We ran r²SCAN on an O atom (bonded to 4 In; to 3 In without the defect; 2.67 Å from the defect) at interstitial H (charge -1; as H on metal; nearest metals In at 2.0 Å, In at 2.0 Å, In at 2.6 Å, In at 2.8 Å and In at 3.4 Å) in amorphous In2O3 (remark: not checked against measurements; a learned potential made the glass; usually not the lowest form at this charge; without the cell's charged background, about 0.2 eV higher per unit of positive charge; with the core hole its sign may differ) and found that its O 1s BE shift (initial state only) vs. mean O BE of the defect-free film is 0.09 eV and its initial-state oxygen 1s core-electron binding energy minus that of the same atom without the defect is 0.17 eV.
When SiH<sub>2</sub>Cl<sub>2</sub> on GaN(0001), top Ga atoms three-quarters NH<sub>2</sub>-terminated and one-quarter NH<sub>3</sub>-terminated (undissociated, 0.95 molecules/nm²) is calculated with r²SCAN+rVV10 (remark: the slab has an unscreened polarization field), the net Bader charge of the adsorbate is 0.00 e and the adsorption-induced vacuum level shift is -0.15 eV.
When NO(ads) on surface-fluorinated monoclinic-phase ZrO<sub>2</sub>(-111) with 18.0 F per 100 Å² (undissociated, 0.75 molecules/nm²) is calculated with r²SCAN+rVV10 (remark: the surface is metastable, as it has a lower form), the net Bader charge of the adsorbate is 0.07 e, the adsorption-induced vacuum level shift is -0.27 eV and the unsigned net spin moment of the adsorbate by Hirshfeld population analysis is 0.89 Bohr magnetons.
When initially unpassivated copper (110) surface with iodine adsorbed to an areal density of 5.6 atoms/nm² (0.72 nm² slab cell) is calculated with r²SCAN+rVV10 (remark: this method missed its lab check on level shifts), the work function is 4.44 eV and the Φ(modified) − Φ(unmodified) is -0.11 eV.
When a freestanding 0.41 nm (010) film of titanium disilicide (Fddd) (a < b < c, 6 atomic layers, both surfaces Si-terminated and cut 0.72 Å above the next Ti layer, T = 300 K, transport along [100], projected onto atomic spheres) is calculated with r²SCAN (remark: partly reconstructed from the ideal cut; very sensitive to the Fermi level), the ballistic conductance projected onto layer 1 from the top (Si), normalised to the total is 4.4 %, the ballistic conductance projected onto layer 2 from the top (Ti), normalised to the total is 35.6 %, the ballistic conductance projected onto layer 3 from the top (Si), normalised to the total is 2.4 %, the ballistic conductance projected onto layer 4 from the top (Si), normalised to the total is 3.1 %, the ballistic conductance projected onto layer 5 from the top (Ti), normalised to the total is 52.2 % and the ballistic conductance projected onto layer 6 from the top (Si), normalised to the total is 2.3 %.
We ran ωB97X-D3(BJ) on gaseous GeCl(OH) (name: chloro(hydroxo)germanium) and found that its Hirshfeld atomic charge of Ge is 0.40 e, its Hirshfeld atomic charge of Cl is -0.23 e and its net Hirshfeld charge of the hydroxide ligand is -0.17 e.
We ran r²SCAN ΔSCF on an In atom (with a share of the trapped electrons; neighbours O at 2.17, 2.20, 2.21, 2.21 and 2.37 Å; nearest metal In at 2.87 Å; 4.89 Å from the defect) at interstitial H (charge -1; as a hydroxyl; nearest metals Zn at 2.5 Å, Zn at 2.6 Å, Zn at 2.7 Å, In at 2.8 Å and Zn at 3.0 Å) in amorphous indium-zinc oxide (1:1 In:Zn) (remark: not checked against measurements; a learned potential made the glass; it may ionize in a larger cell; metals trap two of the electrons, and in HSE06 such forms are almost never as stable as charge +1; includes a lasting rearrangement of the glass; without the cell's charged background, about 0.2 eV higher per unit of positive charge) and found that its In 3d core-level shift (CLS) from the mean In binding energy in the pristine film is -0.71 eV.
We ran r²SCAN on substitutional Y solute on the B site at a coherent (111) twin boundary in boron nitride (F-43m) (rotational twin, charge state 0) (remark: not checked against measurements) and found that its segregation energy at the site closest to the fault plane (negative = bound) is -0.172 eV, its ΔE<sub>seg</sub> (most favorable site near the fault, negative = segregation favored) is -0.783 eV and its change in fault energy per 1% of sites, estimated for a dilute random solid solution is -18.0 mJ/m².
When an O atom (bonded to 1 Ga and 3 Zn; 2.91 Å from the defect) at interstitial H (charge +1; as a hydroxyl; nearest metals Ga at 2.4 Å, Ga at 2.6 Å, Zn at 2.6 Å, Zn at 2.9 Å and Ga at 3.0 Å) in a-InGaZnO<sub>4</sub> at a low density of 5.53 g/cm³ is calculated with r²SCAN (remark: such values missed their lab check; a learned potential made the glass), the ¹⁷O quadrupole coupling constant (C_Q) is -3.77 MHz and the electric field gradient asymmetry parameter is 0.57.
When an O atom (bonded to 2 Si at 1.59 to 1.60 Å with an angle of 168°; 1.5 Å from the defect's centre; 0.3 Å into the amorphous SiO2 from the interface) at a regular Si-Si bond with added H and Cl (charge 0; 1.0 Å into the Si from the interface) in a stack of atomistic model 2 of SiO<sub>2</sub> on the (001) surface of silicon is calculated with HSE06 ΔSCF (remark: atoms' shifts narrowly missed their lab check; one small model of the interface), the ΔE<sub>B</sub>(O 1s) referenced to the average line position inside the a-SiO<sub>2</sub> layer without the defect is -0.42 eV.
When the gas-phase dissociation AlMe(O2CH) → AlMe + O2CH is calculated with PBE0-D3(BJ)//ωB97X-D3(BJ) (remark: not checked against measurements), the bond dissociation energy at 0 K is 4.17 eV.
We ran ωB97X-D3(BJ) on the gas-phase RhCl(PF3)2···SiH2Cl2 adduct formed prior to ligand exchange to RhH(PF3)2 and SiHCl3 (S = 0) and found that its entropy relative to the separated reactants at 298 K and 1 bar is -176.2 J/(mol K), its bond length d_Rh–Si of the additional bond between the two reacting species is 2.31 angstrom, its bond order (Mayer) of the additional Rh···Si bonding interaction between the reactants is 0.84 and its overall charge on the first reactant's atoms by Hirshfeld (stockholder) partitioning is 0.09 e.
When gaseous ZnMe(NSi2H6) (name: (disilylamido)(methyl)zinc) is calculated with ωB97M-V//ωB97X-D3(BJ), the Zn 4s contribution to the orbital occupied by the extra electron at the optimized anion geometry is 44 %, the C 2p contribution to the orbital occupied by the extra electron at the optimized anion geometry is 11 %, the Si 3p contribution to the orbital occupied by the extra electron at the optimized anion geometry is 4 %, the C 2s contribution to the orbital occupied by the extra electron at the optimized anion geometry is 4 %, the N 2p contribution to the orbital occupied by the extra electron at the optimized anion geometry is 4 % and the fraction of the excess-electron orbital not spanned by the occupied free-atom shells at the anion equilibrium geometry is 27 %.
We ran r²SCAN+rVV10 on an N atom (bonded to H and 2 C, and to Al of the surface) of intact adsorbed HNMe2 on amorphous Al<sub>2</sub>O<sub>3</sub> with a surface fluorine density of 7.2 nm⁻² (θ = 0.90 nm⁻²) (remark: one small patch, and a learned potential made the glass; the surface is metastable, as it has a lower form) and found that its length of the N–H bond is 1.02 angstrom, its min. N-C bond distance is 1.48 angstrom, its d<sub>max</sub>(N–C) is 1.49 angstrom, its length of the N-Al bond to the substrate is 2.01 angstrom and its height above the topmost non-hydrogen atom of the adsorbate-free surface is 0.3 angstrom.
When the Ge interstitial in magnesium oxide (lowest-energy structure on the migration pathway) is calculated with r²SCAN (remark: not checked against measurements), the Ω<sub>rel</sub> at q = 0 is 37.0 Å3.
When the aqueous conversion of [La(C2H6O7P2)(H2O)6]⁺ (square antiprismatic, singlet, ligand bound by 2 phosphoryl O, protonated at alcohol O and phosphoryl O ×2) to [La(C2H6O7P2)(H2O)5]⁺ (capped octahedral, singlet, ligand bound by 2 phosphoryl O, protonated at alcohol O and phosphoryl O ×2) (balanced by liquid water; ligand, in any protonation state: 1-hydroxyethane-1,1-diphosphonate) is calculated with r²SCAN-D4/SMD//B3LYP-D4 with no outer waters (remark: not checked against measurements), the Gibbs energy change under standard-state conditions at 25 °C is 1.2 kJ/mol.